Calculated properties

According to r2SCAN, AlPdNiLa (P63mc) has an average QTAIM atomic volume of La of 22.8 Å3, an average QTAIM atomic volume of Ni of 19.9 Å3, an average QTAIM atomic volume of Pd of 25.0 Å3 and an average QTAIM atomic volume of Al of 11.3 Å3.
According to r2SCAN, In5CrSr (P4/mmm) has a mean Bader effective charge QB of Sr of 1.25 e, a mean Bader effective charge QB of Cr of 0.33 e and a mean Bader effective charge QB of In of -0.32 e.
At the r²SCAN+rVV10 shifted to the HSE06 gap level, RuLa7Br12 (R-3) shows a long-wavelength limit of the optical refractive index n∞ of 3.31, an ε∞ of 10.9, a refractive index at a wavelength of 589 nm of 2.05, a birefringence Δn at long wavelengths of 1.470, a birefringence at a wavelength of 589 nm of 0.218 and a direct optical absorption onset E_onset at 1 μm⁻¹ of 0.46 eV.
At the r2SCAN level, Au3CuY2Si4 (P-4m2) shows a per-atom electron population of the occupied Y(4d) states of 2.2, an occupied Y 4d band center relative to the Fermi level of -3.01 eV, a per-atom electron population of the occupied Cu(3d) states of 9.7, an occupied Cu 3d band center relative to the Fermi level of -3.54 eV, a per-atom electron population of the occupied Au(5d) states of 9.5 and an occupied Au 5d band center relative to the Fermi level of -6.27 eV.